Simulation summary

With r2SCAN meta-GGA, we obtain for the (111) surface of Cr4Al13Si4 [F-43m] an E_surf of 1.5 J/m².
Experimentally, ZnCu2SiSe4 (Pmn21) has a band gap of 2.2 eV (orthorhombic, wurtzite-derived). With HSE06 hybrid DFT, we obtain for wurtzstannite ZnCu₂SiSe₄ a calculated band-gap energy of 1.7 eV.
Calculations on a (103)-oriented tetragonal AgNiSc₂ surface [P4/mmm, No. 123] (nonmagnetic calculation) with r2SCAN meta-GGA yield an E_surf of 1.3 J/m².
With r2SCAN meta-GGA, we obtain for cubic Pt₆Ca₂B [Fm3̄m, No. 225] a net spin moment of 0.0 μB per atom.
With the study of a defect (r²SCAN+rVV10, against HSE06's band edges), we obtain for the Hᵢ defect in monoclinic SiSeS [P2₁/c, No. 14] a mid-gap defect formation energy in the most favourable chemical-potential limit of 1.89 eV.
With r²SCAN+rVV10, we obtain for KTlCO3 [C2/m] an E_f of -1.6 eV/atom.
With r2SCAN meta-GGA, we obtain for triclinic Ti₁₅Cu₈SbO₄₀ [P1, No. 1] a shear modulus of elasticity of 62 GPa and an elastic modulus (E) of 167 GPa.
With r2SCAN meta-GGA, we obtain for a (112)-oriented tetragonal SnBeCu₂Se₄ surface [I4̄, No. 82] (remark: may be polar) an E_surf of 0.5 J/m².